Crystal & Case & Theory & Result & measured \\
\hline
B2 HgLa & - & PBE & a-axis length 3.925 Å & a = 3.864 Å (CsCl type) \\
TaTe2 & sheet & PBEsol & a-axis length 3.646 Å; mean distance to the closest neighbouring atom 2.786 Å; thickness d from the bottommost to the topmost atom 3.652 Å; average distance from Te to its 3 nearest neighbors 2.786 Å & - \\